Calculated properties

formula & symmetry & functional & permittivity at 633 nm (ε1) & permittivity at 633 nm (ε2) \\
\hline
Zr2Al3 & Fdd2, orthorhombic & r²SCAN & 3.1 & 21 \\
Ba2Mg4GaGe3 & P-4m2, tetragonal & r²SCAN & 8.1 & 11 \\